MACE-MPA-0 (machine-learned potential) gives TaRhNiLi [I-4m2] (on the lattice of TaRhNiCu) (remark: without LO-TO splitting) a highest-frequency Γ mode without LO–TO splitting of 485 cm^-1.
r2SCAN meta-GGA gives Ta2CuAl5 [P4/mmm] a mass density of 7.523 g cm⁻³, a mean nearest-neighbour (NN) spacing of 2.690 angstrom, a cell length a of 3.805 angstrom, a lattice constant c of 8.545 angstrom and an average distance from the Ta site to its 12 nearest neighbors of 2.804 angstrom.
r2SCAN+rVV10 gives Ca2Rh3 [Immm] a DOS near EF (about ±0.2 eV) of 0.587 states/eV per atom, a spin polarisation of the electronic states near the Fermi level of -30.47 % and a maximum spin magnetic moment on a single atom of 0.526 Bohr magnetons.
DFT (PBEsol) gives ordered HgS0.4Se0.4Te0.2 [R3m] a c44 of 11.85 GPa, an isotropic Poisson ratio (VRH) of 0.374, a longitudinal sound velocity vl (polycrystalline) of 2.978 km/s, a polycrystalline shear wave velocity of 1.337 km/s and an elastic-constant Debye temperature TD of 147.1 K.
HSE06 hybrid DFT predicts that AgGaSeTe [I2_12_12_1] has a theoretical band gap of 1.28 eV.
DFT (PBEsol) gives NaBrCl2 [R-3m] a volume per atom of 25.6 Å³ per atom.
PET-MAD-S 1.6 (machine-learned potential) predicts that Ca3MgN [Pm-3m] has a volume per atom of 24.9 Å³ per atom.
As measured, unstrained BeO (wurtzite, P63mc) has a band gap of 10.59 eV. GLLB-SC predicts that BeO [F-43m] (-1.5% biaxial strain in the (001) plane) has a theoretical band gap of 10.99 eV.